Simulation summary

Compound  Space group  System  Functional  Remark  Result
MgSc4In3  Pmma, No. 51  tantalum at the scandium position (site 2 of 2), 1 in 16  HSE06  -  substitution energy E_sub 1.84 eV
ordered Mg0.5Zn0.5Hf2 (110) surface  P4/mmm, No. 123  8.9 Å film  PBEsol  -  DOS near E_F (about ±0.2 eV) 1.107 states/eV per atom
BaPt2As2  I4/mmm  (100) surface, 6.7 Å film  HSEsol  -  calculated bandgap energy 0.00 eV
Y4Ga2O  I4/mmm, No. 139  neutral yttrium-on-gallium antisite, 35-atom cell  r2SCAN  -  average displacement of first-nearest-neighbor atoms away from the defect site 0.191 Å; greatest distance moved by any host atom 0.373 Å
ZrPd3Ge3Si  Pm, No. 6  -  r2SCAN  -  DOS near E_F (about ±0.4 eV) 0.453 states/eV per atom
Hf2Au8Zn  Immm  (001) surface, 12.7 Å film  PBEsol  -  DOS near E_F (about ±0.2 eV) 0.388 states/eV per atom
Ta3B2  P4/mbm, No. 127  -  PBEsol  -  formation energy from the elements -0.72 eV/atom
Ni2Cu (001) surface  I41/amd, No. 141  10.5 Å film  vdW-DF2  doubtful  electron spin polarization in an energy window around E_F -69.76 %
Ru5Ge  P2/m, No. 10  -  WC  -  calculated bandgap energy 0.00 eV
Hf3STe5  P3m1  Sb substituting for Te (site 5 of 5), 1 in 20  PET-OMat-S (machine-learned potential)  doubtful: it includes the strain energy of another functional's geometry  substitution energy E_sub 1.40 eV
LaZrTaN3  P21/m, No. 11  -  HSE06  -  DOS near E_F (about ±0.4 eV) 0.241 states/eV per atom
NiCu (001) surface  I41/amd, No. 141  5.2 Å film  r2SCAN  -  work function Φ 4.83 eV
TaCo6Ge6 (10-11) surface  P6/mmm, No. 191  11.2 Å film  PBEsol  -  DOS near E_F (about ±0.2 eV) 0.680 states/eV per atom
Y2CrFe3Co2C2  Fmmm  -  HSE06  doubtful: the cell isn't fully relaxed  cell volume per atom 13.7 Å3/atom
MnPtGe (11-20) surface  P-6m2, No. 187  10.6 Å film  LDA  -  magnetic moment per atom 1.21 μ_B/atom
Mg6InGa5  C2/m  -  r2SCAN  -  min. internuclear distance 2.862 Å
YCuO3  Pbcm, No. 57  zinc at the copper position, 1 in 8  HSE06  -  calculated widest gap in the density of states around E_F 1.487 eV; calculated HOMO-LUMO energy gap ΔE_HL 1.487 eV; total spin magnetic moment of the cell 1 μB; largest single-site spin moment (m_max) 0.247 μB
YNbSi (100) surface  P4/nmm, No. 129  13.9 Å film  HSE06  -  work function Φ 3.79 eV
WMo2VTe8  P-6m2, No. 187  neutral vanadium-on-tellurium antisite (site 1 of 4), 36-atom cell  r2SCAN  -  total spin magnetic moment of the cell 3.913 μB; largest single-site spin moment (m_max) 1.473 μB
Mg6VFeO8  P4/mmm  neutral V-on-Mg antisite (site 1 of 3), 32-atom cell  v2-sregTM  doubtful: the run may have ended in a false, metastable or unconverged electronic or spin state  DOS near E_F (about ±0.4 eV) 0.296 states/eV per atom; electron spin polarization in an energy window around E_F 2.21 %; total spin magnetic moment of the cell 14.66 μB; largest single-site spin moment (m_max) 3.346 μB
HfZrPtSe6  P3m1  neutral Pt-on-Se antisite (site 5 of 6), 36-atom cell  r2SCAN+rVV10  -  average displacement of first-nearest-neighbor atoms away from the defect site -0.108 Å; greatest distance moved by any host atom 0.158 Å
In2AlP3  Cmc21  (010) surface, 10.5 Å film  vdW-DF3-opt1  -  ionization potential 5.23 eV
Cu2ZnBr4  P-42m, No. 111  -  HSE06  -  m_e* 0.28 m0
Ag2WSe4  I-42m, No. 121  2D slab, 1 layer  rVV10  -  m_e* 1.99 m0